Simulation summary

transition state of the gas-phase abstraction Ru(CH2CHCHCH2)(PhEt) + CH3 → Ru(cyclo[C(CH2CH2)CHCHCHCHCH])(CH2CHCHCH2) + CH4, doublet path; PhEt: ethylbenzene
functional: ωB97X-D3(BJ)
unsigned imaginary frequency ν_i: 1869 cm^-1
Hirshfeld partial charge summed over the first reactant's atoms: 0.02 e
spin density summed over the first reactant's atoms: 0.51

HF + Si(CH3)(OSiH3)3 → CH4 + SiF(OSiH3)3 transition state (gas phase), singlet path; second reactant: a molecular model of a methyl; surface modeled: a low-k organosilicate
functional: ωB97X-D3(BJ)
unsigned imaginary frequency ν_i: 768 cm^-1
H–Si distance for the extra bond between the two reactants: 1.80 Å
Mayer bond order of the extra hydrogen–silicon bond connecting the two reactant fragments: 0.17
Hirshfeld partial charge summed over the first reactant's atoms: -0.09 e

transition state of the gas-phase reaction HfCpCl3 + Si(OH)(CH3)(OSiH3)2 → Hf(OSi(CH3)(OSiH3)2)Cl3 + CpH, singlet path; second reactant: a molecular model of a silanol beside a methyl; surface modeled: a low-k organosilicate
functional: ωB97X-D3(BJ)
remark: another of the model's groups binds in the highest saddle, which may lie too low
unsigned imaginary frequency ν_i: 1269 cm^-1
Hf–Si distance for the extra bond between the two reactants: 3.52 Å
Mayer bond order of the extra hafnium–silicon bond connecting the two reactant fragments: 0.14
Hf–H distance for the extra bond between the two reactants: 2.32 Å
Mayer bond order of the extra hafnium–hydrogen bond connecting the two reactant fragments: 0.19
Hirshfeld partial charge summed over the first reactant's atoms: -0.01 e

transition state of the gas-phase ligand exchange Pt(CH3)3Cp + AlH3 → PtH(CH3)2Cp + AlH2(CH3), singlet path, step 2 of 2
functional: ωB97X-D3(BJ)
unsigned imaginary frequency ν_i: 129 cm^-1
Pt–Al distance for the extra bond between the two reactants: 2.66 Å
Mayer bond order of the extra platinum–aluminum bond connecting the two reactant fragments: 0.31
Hirshfeld partial charge summed over the first reactant's atoms: 0.13 e

transition state of the gas-phase abstraction Ru(C2H5)Cp(CO)2 + H → Ru(C2H4)Cp(CO)2 + H2, doublet path
functional: ωB97X-D3(BJ)
unsigned imaginary frequency ν_i: 1440 cm^-1
Hirshfeld partial charge summed over the first reactant's atoms: 0.06 e
spin density summed over the first reactant's atoms: 0.55

gas-phase ligand-exchange TS for TaF5 + SiH(CH3)3 → TaHF4 + SiF(CH3)3, singlet path
functional: ωB97X-D3(BJ)
unsigned imaginary frequency ν_i: 193 cm^-1
Ta–Si distance for the extra bond between the two reactants: 3.10 Å
Mayer bond order of the extra tantalum–silicon bond connecting the two reactant fragments: 0.15
Hirshfeld partial charge summed over the first reactant's atoms: -0.12 e

transition state of the gas-phase ligand exchange WCl6 + SiH3N(CH3)2 → W(N(CH3)2)Cl5 + SiH3Cl, singlet path
functional: ωB97X-D3(BJ)
unsigned imaginary frequency ν_i: 136 cm^-1
Hirshfeld partial charge summed over the first reactant's atoms: 0.04 e

the transition state of the gas-phase ligand exchange Cu(Me-amd) + SiH3N(CH3)2 → Cu(N(CH3)2) + SiH3N(C(CH3)(NCH3))(CH3), singlet path, step 1 of 2; Me-amd: N,N'-dimethylacetamidinate
functional: ωB97X-D3(BJ)
unsigned imaginary frequency ν_i: 233 cm^-1
Cu–Si distance for the extra bond between the two reactants: 2.59 Å
Mayer bond order of the extra copper–silicon bond connecting the two reactant fragments: 0.12
Hirshfeld partial charge summed over the first reactant's atoms: 0.27 e

gas-phase ligand-exchange TS for Rh(CH2CHCH2)3 + AlH(CH3)2 → RhH(CH2CHCH2)2 + Al(CH2CHCH2)(CH3)2, singlet path, step 2 of 2
functional: ωB97X-D3(BJ)
unsigned imaginary frequency ν_i: 113 cm^-1
Rh–Al distance for the extra bond between the two reactants: 2.59 Å
Mayer bond order of the extra rhodium–aluminum bond connecting the two reactant fragments: 0.29
Hirshfeld partial charge summed over the first reactant's atoms: 0.15 e

the transition state of the gas-phase ligand exchange WF6 + BCl3 → WClF5 + BCl2F, singlet path, step 1 of 2
functional: ωB97X-D3(BJ)
unsigned imaginary frequency ν_i: 229 cm^-1
Hirshfeld partial charge summed over the first reactant's atoms: 0.03 e

the transition state of the gas-phase protolysis Pt(CH3)3Cp + HCl → Pt(CH3)2CpCl + CH4, singlet path, step 2 of 2
functional: ωB97X-D3(BJ)
unsigned imaginary frequency ν_i: 55 cm^-1
Pt–H distance for the extra bond between the two reactants: 1.91 Å
Mayer bond order of the extra platinum–hydrogen bond connecting the two reactant fragments: 0.18
Hirshfeld partial charge summed over the first reactant's atoms: 0.60 e

gas-phase ligand-exchange TS for CrO2Cl2 + BH3 → CrH(O)2Cl + BH2Cl, singlet path, step 2 of 2
functional: ωB97X-D3(BJ)
unsigned imaginary frequency ν_i: 110 cm^-1
Cr–B distance for the extra bond between the two reactants: 2.30 Å
Mayer bond order of the extra chromium–boron bond connecting the two reactant fragments: 0.36
Hirshfeld partial charge summed over the first reactant's atoms: 0.10 e